With DFT-PBEsol, we obtain for HfTa (I4_1/amd) (remark: doubtful: it includes the strain energy of another functional's geometry) an energy relative to the Cmmm order of 0.080 meV/atom.

With rigid-ion Morse (force field), we obtain for ordered Sn0.5Ge0.5O2 (P-42_1m) an energy relative to the Cmmm order of 2.082 meV/atom.